| Compound | Space group | Case | Functional | Result |
|---|---|---|---|---|
| Sn3Se4 | C2/m, #12 | -3% biaxial strain parallel to (001), zero out-of-plane strain | DFT-HSE06 | theoretical energy gap 0.00 eV |
| W4IrPtNi2Al8 | Fmm2 | - | DFT-PBEsol | spectral reflectance at 589 nm 57.05 %; n at 589 nm 3.318; n at 193 nm 1.983; absorption index k at 193 nm 2.277 |